HSE06 on r2SCAN geometries gives an O atom (bonded to 1 Ga and 2 Zn; to 2 Ga and 2 Zn without the defect; 1.91 Å from the defect) at an O vacancy (charge +2; the missing O was bonded to 1 In, 1 Ga and 2 Zn; nearest metals Zn at 1.9 Å, Ga at 2.1 Å, Zn at 2.5 Å, In at 3.0 Å and Ga at 3.1 Å) in non-crystalline InGaZnO$_4$ (remark: such values missed their lab check; a learned potential made the glass) an electric quadrupole coupling constant C_Q of the O-17 nucleus of 5.76 MHz.